Simulation summary

Task: estimate the HISS+SOC result for a (100) film of LaNiCuSi2 (about 8 Å thick (on the ordered crystal's own axes), with Au for the outermost Cu).
Answer: work function Φ 4.02 eV

Q: What does r2SCAN give for a neutral Y vacancy in LaYRu2Zn (space group Imm2) (30-atom cell, from the pure elements)?
A: The energy of formation is 2.79 eV.

Task: estimate the LDA result for ordered In$_2$S$_{1.5}$SeTe$_{0.5}$ (space group #8).
Answer: near-Fermi-level density of states (DOS, window half-width ≈ 0.4 eV) 0.081 states/eV per atom

Task: estimate the PBEsol result for the neutral $\mathrm{V_{Cr}}$ defect in Cr$_3$GaSe$_8$Ti (space group #160) (26-atom cell).
Answer: near-Fermi-level density of states (DOS, window half-width ≈ 0.4 eV) 0.400 states/eV per atom, spin polarisation near the Fermi level 51.91 %, net spin magnetization integrated over the cell 12.08 μB and largest atomic spin magnetic moment 2.682 μB